Simulation summary

[r2SCAN+U+rVV10 shifted to the HSE06 gap] SnCoBr6 (space group C2/c): refractive index extrapolated to infinite wavelength = 2.08, high-frequency dielectric constant = 4.33, refractive index n (λ = 589 nm) = 2.18, optical birefringence (λ → ∞) = 0.033, birefringence Δn at 589 nm = 0.038, Abbe value = 12